Compound & Symmetry & Functional & ħω_p [eV] & RMS Fermi velocity [×10⁵ m/s] & Interconnect figure of merit ρλ [×10⁻¹⁶ Ω m²] & Lowest plasma frequency ωp [eV] & Maximum plasma energy ħω_p [eV] & ρλ product along the best axis [×10⁻¹⁶ Ω m²] \\
\hline
Ba8Rh3Ag2 & C2/m & r²SCAN & 1.78 & 3.02 & 52.7 & 1.61 & 1.94 & 44.4 \\